We ran HSE06 with spin–orbit coupling on electrons in CaAl2O4 (P21/m) and found that its maximum S²σ/τ at room temperature is 17 ×10¹⁰ W/(m K² s), its maximum S²σ/τ at 600 K is 40 ×10¹⁰ W/(m K² s) and its maximum S²σ/τ at 900 K is 59 ×10¹⁰ W/(m K² s).
When conduction electrons in FeGeSe (P21/c) is calculated with r2SCAN with spin–orbit coupling (remark: The undoped crystal's own electrons and holes change the coefficient by 10 μV/K or more up to 10¹⁹ per cm³ at 600 K and up to 10²⁰ at 900 K, and the second set's often at heavier doping and lower temperature too. Those values hang on the gap, and on giving electrons and holes the same relaxation time. r2SCAN usually makes a gap too narrow), the maximum S²σ/τ at room temperature is 12 ×10¹⁰ W/(m K² s), the maximum S²σ/τ at 600 K is 24 ×10¹⁰ W/(m K² s) and the maximum S²σ/τ at 900 K is 30 ×10¹⁰ W/(m K² s).
We ran r2SCAN with spin–orbit coupling on hole transport in rhombohedral double perovskite Ba2BiTaO6 and found that its maximum S²σ/τ at room temperature is 10 ×10¹⁰ W/(m K² s), its maximum S²σ/τ at 600 K is 30 ×10¹⁰ W/(m K² s) and its maximum S²σ/τ at 900 K is 53 ×10¹⁰ W/(m K² s).
We ran HSE06 with spin–orbit coupling on conduction electrons in SrMg2Bi2 (P-3m1) and found that its maximum S²σ/τ at room temperature is 16 ×10¹⁰ W/(m K² s), its maximum S²σ/τ at 600 K is 48 ×10¹⁰ W/(m K² s) and its maximum S²σ/τ at 900 K is 83 ×10¹⁰ W/(m K² s).
We ran r2SCAN with spin–orbit coupling on conduction electrons in KBa4Sb3O (I4/mcm) (remark: The undoped crystal's own electrons and holes change the coefficient by 10 μV/K or more up to 10¹⁸ per cm³ at 900 K, and the second set's often at heavier doping and lower temperature too. Those values hang on the gap, and on giving electrons and holes the same relaxation time. r2SCAN usually makes a gap too narrow. HSE06 gives these bands a gap of 1.59 eV) and found that its maximum S²σ/τ at room temperature is 44 ×10¹⁰ W/(m K² s), its maximum S²σ/τ at 600 K is 59 ×10¹⁰ W/(m K² s) and its maximum S²σ/τ at 900 K is 66 ×10¹⁰ W/(m K² s).
When conduction electrons in cadmium metagermanate ilmenite (R-3) is calculated with r2SCAN with spin–orbit coupling, the maximum S²σ/τ at room temperature is 2.0 ×10¹⁰ W/(m K² s), the maximum S²σ/τ at 600 K is 5.4 ×10¹⁰ W/(m K² s) and the maximum S²σ/τ at 900 K is 9.8 ×10¹⁰ W/(m K² s).
When holes in BaTi2O5 (Pnma) is calculated with HSE06 with spin–orbit coupling (remark: The holes are so heavy that they may hop rather than move in bands, which the calculation assumes), the maximum S²σ/τ at room temperature is 15 ×10¹⁰ W/(m K² s), the maximum S²σ/τ at 600 K is 21 ×10¹⁰ W/(m K² s) and the maximum S²σ/τ at 900 K is 24 ×10¹⁰ W/(m K² s).
When hole transport in DyPt3B (P4mm) is calculated with r2SCAN with spin–orbit coupling (remark: The undoped crystal's own electrons and holes change the coefficient by 10 μV/K or more up to 10²¹ per cm³ at 300 K, up to 10²¹ at 600 K and up to 10²¹ at 900 K, and the second set's often at heavier doping and lower temperature too. Those values, of which some even have their sign reversed, hang on the overlap, and on giving electrons and holes the same relaxation time. r2SCAN can close a real gap. In the DFT code and without spin-orbit coupling, HSE06 gives these bands no gap), the maximum S²σ/τ at room temperature is 0.20 ×10¹⁰ W/(m K² s), the maximum S²σ/τ at 600 K is 0.64 ×10¹⁰ W/(m K² s) and the maximum S²σ/τ at 900 K is 1.3 ×10¹⁰ W/(m K² s).
When hole transport in rubidium germanium trichloride (P21/m) is calculated with r2SCAN with spin–orbit coupling, the maximum S²σ/τ at room temperature is 14 ×10¹⁰ W/(m K² s), the maximum S²σ/τ at 600 K is 22 ×10¹⁰ W/(m K² s) and the maximum S²σ/τ at 900 K is 24 ×10¹⁰ W/(m K² s).
When electrons in AgCuIn2Se4 (I-42m) is calculated with HSE06 with spin–orbit coupling, the maximum S²σ/τ at room temperature is 1.1 ×10¹⁰ W/(m K² s), the maximum S²σ/τ at 600 K is 3.0 ×10¹⁰ W/(m K² s) and the maximum S²σ/τ at 900 K is 5.6 ×10¹⁰ W/(m K² s).
When conduction electrons in AuAsTe (Pca21) is calculated with r2SCAN with spin–orbit coupling (remark: The undoped crystal's own electrons and holes change the coefficient by 10 μV/K or more up to 10¹⁸ per cm³ at 600 K and up to 10¹⁹ at 900 K, and the second set's often at heavier doping and lower temperature too. Those values hang on the gap, and on giving electrons and holes the same relaxation time. r2SCAN usually makes a gap too narrow. HSE06 gives these bands a gap of 0.72 eV), the maximum S²σ/τ at room temperature is 12 ×10¹⁰ W/(m K² s), the maximum S²σ/τ at 600 K is 37 ×10¹⁰ W/(m K² s) and the maximum S²σ/τ at 900 K is 60 ×10¹⁰ W/(m K² s).
When hole transport in SrCa5O6 (C2/m) is calculated with r2SCAN with spin–orbit coupling, the maximum S²σ/τ at room temperature is 21 ×10¹⁰ W/(m K² s), the maximum S²σ/τ at 600 K is 57 ×10¹⁰ W/(m K² s) and the maximum S²σ/τ at 900 K is 77 ×10¹⁰ W/(m K² s).
We ran HSE06 with spin–orbit coupling on hole transport in CuRhO2 (P63/mmc) and found that its maximum S²σ/τ at room temperature is 24 ×10¹⁰ W/(m K² s), its maximum S²σ/τ at 600 K is 55 ×10¹⁰ W/(m K² s) and its maximum S²σ/τ at 900 K is 76 ×10¹⁰ W/(m K² s).
We ran r2SCAN with spin–orbit coupling on conduction electrons in BBN (I4/mmm) and found that its maximum S²σ/τ at room temperature is 8.4 ×10¹⁰ W/(m K² s), its maximum S²σ/τ at 600 K is 25 ×10¹⁰ W/(m K² s) and its maximum S²σ/τ at 900 K is 43 ×10¹⁰ W/(m K² s).
When electrons in CaCu2S2 (P-3m1) is calculated with r2SCAN with spin–orbit coupling, the peak relaxation-time-normalized power factor at room temperature with S at least 100 μV K⁻¹ in absolute value is 1.9 ×10¹⁰ W/(m K² s).
We ran HSE06 with spin–orbit coupling on holes in Al2AsP (P-4m2) and found that its maximum S²σ/τ at room temperature is 13 ×10¹⁰ W/(m K² s), its maximum S²σ/τ at 600 K is 46 ×10¹⁰ W/(m K² s) and its maximum S²σ/τ at 900 K is 87 ×10¹⁰ W/(m K² s).